Simulation summary

| compound | system | method | remark | shift of the top interface's electron barrier from the stoichiometric interface's [eV] |
|---|---|---|---|---|
| short-circuited TaN(111)/Hf0.5Zr0.5O2(001)/TaN(111) capacitor with a polar Pca2_1 film and Ta-terminated electrodes | 8 cation layers thick, ordered alloy, rock-salt TaN strained to match the film, abrupt interfaces, single domain, polarization referenced to cubic fluorite, 1/2 extra H per outermost cation at the top interface, polarization pointing toward that interface | RPBE on r2SCAN+rVV10 geometries | not checked against measurements; an electrode reconstructed; an electrode reconstructed in the reference capacitor | -0.79 |
| wurtzite-type Al0.67Sc0.33N(0001) capacitor with Ti-terminated TiN(111) electrodes at zero bias | 8 cation planes thick, ordered alloy with zigzag chains of the rarer cation, rock-salt TiN strained to fit the film, abrupt single-domain model, with Sc in place of all the outermost cations at its top interface, polarized toward the top interface | RPBE on r2SCAN+rVV10 geometries | not checked against measurements; the electrode is strained by up to 5.6% | -0.32 |
| a shorted capacitor of polar (Pca21) ZrO2 (001) between Ti-ended TiN(111) electrodes | 8 cation planes thick, rock-salt TiN strained to fit the film, abrupt single-domain model, polarization counted from cubic fluorite, with 1/2 H added for each outermost cation at its top interface, polarized away from the top interface | LDA on r2SCAN+rVV10 geometries | not checked against measurements; a band edge is near the Fermi level in r2SCAN+rVV10, so carriers may spill into the film; electrons in the film probably pin an interface's barrier; a band edge is near the Fermi level in r2SCAN+rVV10, so carriers may spill into the film in the reference capacitor; electrons in the film probably pin an interface's barrier in the reference capacitor | -0.09 |
| (001)-oriented polar orthorhombic Hf0.5Zr0.5O2 (space group Pca2_1) between short-circuited (110)-oriented tungsten electrodes | 8 cation planes thick, ordered alloy, bcc W strained to fit the film, abrupt single-domain model, polarization counted from cubic fluorite, with 1/2 O removed and 1/2 F added for each outermost cation at its top interface, polarized toward the top interface | r2SCAN+rVV10 | not checked against measurements | -0.12 |
| shorted MIM capacitor with a wurtzite Al0.67Sc0.33N(0001) dielectric and Mo(110) electrodes | 8 cation planes thick, ordered alloy with zigzag chains of the rarer cation, bcc Mo strained to fit the film, abrupt single-domain model, with 1/3 H added for each outermost cation at its top interface, polarized away from the top interface | PBEsol on r2SCAN+rVV10 geometries | not checked against measurements | 0.03 |
| a shorted capacitor of polar (Pca21) HfO2 (001) between Ti-ended TiN(111) electrodes | 8 cation planes thick, rock-salt TiN strained to fit the film, abrupt single-domain model, polarization counted from cubic fluorite, with 1/2 O removed and 1/2 F added for each outermost cation at its top interface, polarized toward the top interface | TASK on r2SCAN+rVV10 geometries | not checked against measurements | -0.36 |
| shorted MIM capacitor with a wurtzite Al0.67Sc0.33N(0001) dielectric and Pt(111) electrodes | 8 cation planes thick, ordered alloy with zigzag chains of the rarer cation, fcc Pt strained to fit the film, single domain, with 1/3 O added for each outermost cation at its top interface, polarized away from the top interface | RPBE on r2SCAN+rVV10 geometries | not checked against measurements; an interface reacted | -0.31 |